Calculated properties

compound & symmetry & system & theory & result & observed \\
\hline
copper bismuth oxide CuBiO2 & #99 & under 8 GPa & DFT (PBEsol) & lattice parameter along the a axis 3.968 Å; lattice parameter c 3.237 Å; calculated density 9.923 g/cc; nearest-neighbor distance averaged over all atoms 2.086 Å; shortest O–neighbor distance in the first coordination shell 2.009 Å; longest O–neighbour distance in the first coordination sphere 2.009 Å & - \\
tetragonal Al3Zr & - & biaxial ε∥ = +4.5%, (001) plane & r2SCAN meta-GGA & lattice parameter along the a axis 4.178 Å; lattice parameter c 16.87 Å; calculated density 3.884 g/cc; nearest-neighbor distance averaged over all atoms 2.917 Å; shortest Zr–neighbor distance in the first coordination shell 2.882 Å; longest Zr–neighbour distance in the first coordination sphere 3.057 Å & unstrained Al3Zr (tetragonal, I4/mmm): a = 4.014, c = 17.32 Å, density = 4.1 g/cm³ \\